First-principles data

We ran DD-r2SCAN + one-dimensional multiphonon theory with HSE06 coupling on a pair made of an O interstitial and Si on the C site (O_i–Si_C) in 4H-SiC (C_h site, net magnetic moment 1 μB when the charge is -1 and 0 μB when it is -2) (remark: one charge is never the lowest (negative U); such values missed their lab check badly, and real capture can be far faster) and found that its direct nonradiative multiphonon electron capture cross section at T = 300 K, initial charge state -1 is 1.3e-16 cm².
We ran r2SCAN + one-dimensional multiphonon theory with HSE06 coupling on a F interstitial (F_i) in quartz (SiO2) in P3221 (total magnetic moment 1 μB for q = 0 and 0 μB for q = -1) (remark: from an extrapolated curve; near or past the s-wave limit, so it only shows fast capture; depends on where the coupling is taken; such values missed their lab check badly, and real capture can be far faster) and found that its hole trapping cross-section at 300 K, direct multiphonon mechanism, trap charge -1 before capture is 3e-13 cm².